- BaCu2Ni [R3m, rhombohedral]: PBEsol elastic modulus C13 21.56 GPa, elastic modulus C33 104.6 GPa, elastic modulus C44 8.58 GPa, Poisson's ratio (Voigt–Reuss–Hill average) 0.330
- AlCdF6 [R-3, rhombohedral]: PBEsol calculated electronic band gap 0.00 eV
- TaZrMn4 [F-43m], on the lattice of HfZrMn4: rev-vdW-DF2+SOC D(E) averaged from about 0.2 eV below to about 0.2 eV above EF 1.289 states/eV per atom, maximum local spin moment 0.839 μB, largest single-atom μ_orb (magnitude) 0.004 μB
- LuO8V2Y [I-4, tetragonal], using the LuInV2O8 cell parameters: PBEsol mean nearest-neighbour (NN) spacing 1.811 Å, Y-site bond length averaged over the 8 nearest neighbours 2.313 Å